Calculated properties

| Compound | System | Functional | Result |
|---|---|---|---|
| monocation [Ga(C₂H₄NO₂)(OH)(H₂O)₃]⁺ in water solution | octahedral, singlet, ligand bound by 1 amine N and 1 carboxyl O; ligand, in any protonation state: glycinate | ωB97M-V/SMD//B3LYP-D4 with no outer waters | Wiberg bond order from Ga to the ligand's carboxyl O 0.45; Wiberg bond order from Ga to the ligand's amine N 0.41; Wiberg bond order from Ga to hydroxide 0.67; lowest Wiberg bond order from Ga to water 0.32; highest Wiberg bond order from Ga to water 0.34 |
| monocation [Ga(C₄H₄O₄)(H₂O)₅]⁺ in water solution | octahedral, singlet, ligand bound by 1 carboxyl O; ligand, in any protonation state: succinate | ωB97M-V/SMD//B3LYP-D4 with no outer waters | Wiberg bond order from Ga to the ligand's carboxyl O 0.48; lowest Wiberg bond order from Ga to water 0.38; highest Wiberg bond order from Ga to water 0.42 |
| [Ga(C₂F₃O₂)(H₂O)₅]²⁺ complex in water | octahedral, singlet, ligand bound by 1 carboxyl O; ligand, in any protonation state: trifluoroacetate | ωB97M-V/SMD//B3LYP-D4 with no outer waters | Wiberg bond order from Ga to the ligand's carboxyl O 0.46; lowest Wiberg bond order from Ga to water 0.39; highest Wiberg bond order from Ga to water 0.41 |
| monocation [Ga(C₄H₂O₄)(H₂O)₄]⁺ in water solution | octahedral, singlet, ligand bound by 2 carboxyl O; ligand, in any protonation state: maleate | ωB97M-V/SMD//B3LYP-D4 with no outer waters | Wiberg bond order from Ga to the ligand's carboxyl O 0.50; lowest Wiberg bond order from Ga to water 0.36; highest Wiberg bond order from Ga to water 0.37 |